First-principles data

wolframite-type MgWO4 in P2/c was studied in DFT (r2SCAN), where its lowest zone-centre optic mode frequency (negative when imaginary) equals 97.70 cm⁻¹.
Y3O4Br in P4/mmm was studied in hybrid DFT (HSE06), where its calculated bandgap equals 2.88 eV.
PtIrLa in P-6m2, No. 187 was studied in GAM, where its elastic stiffness c13 equals 50.65 GPa, its elastic stiffness c33 equals 114.1 GPa, its elastic stiffness c44 equals 28.67 GPa, its Poisson's ratio (Voigt–Reuss–Hill average) equals 0.343, its polycrystalline longitudinal elastic wave velocity vl equals 3.399 km/s and its polycrystalline transverse sound velocity equals 1.660 km/s.
Within GAM, ordered Ta0.5Nb0.5P2 in P1, No. 1 (remark: doubtful: it relaxed to a cell whose proportions differ from the given one's by over 8%) is found to have a V/N of 14.8 Å^3/atom.